First-principles data

r2SCAN+rVV10 gives Pd(111) on La2SiO5(−101) (X1 oxyorthosilicate structure) an interface distance d_int of 1.97 angstrom.
r2SCAN+rVV10 gives Pd(111) on LaScO3(001) (orthorhombic perovskite structure) an interface distance d_int of 1.84 angstrom.
r2SCAN+rVV10 gives the Sb₂O₃ (100) (valentinite structure)/Ir (111) interface an interface distance d_int of 2.40 angstrom.
r2SCAN+rVV10 gives the ZnF₂ (110) (rutile structure)/Rh (001) interface an interface distance d_int of 1.88 angstrom.
r2SCAN+rVV10 gives the Al-terminated Ti₂AlN (0001) (211 MAX structure)/Nb (110) interface an interface distance d_int of 2.26 angstrom.
r2SCAN+rVV10 gives the LiYF₄ (112) (scheelite structure)/Au (111) interface an interface distance d_int of 2.52 angstrom.
r2SCAN+rVV10 predicts that the YAlO₃ (001) (orthorhombic perovskite structure)/Co (0001) interface has an interface distance d_int of 1.76 angstrom.
r2SCAN+rVV10 predicts that the Sr₂TiO₄ (001) (K2NiF4 structure)/Ru (0001) interface (remark: the interface didn't stay intact) has an interface distance d_int of 2.44 angstrom.